DFT-PBEsol gives Ba substituting for Sr in trigonal Sr2CaO3 in P-3m1, trigonal (1 in 8) a substitution energy of 0.78 eV.